Simulation summary

At the r2SCAN molecular dynamics level, one impact of a neutral 25 eV Cl atom on bare (0001) surface of β-Si3N4 in a reconstructed form (incident along the normal, on a line that passes 1.78 Å from N 0.8 Å below the top and 0.46 Å from Si 1.9 Å below the top, slab at 0 K) (remark: one trajectory, not a mean) shows a final KE of the retained atoms (t = 638 fs) of 1.21 eV, a ΔE_pot at end of run (638 fs) of -0.03 eV and a heat carried away to the surrounding material via damping during the entire 638 fs simulation of 23.73 eV.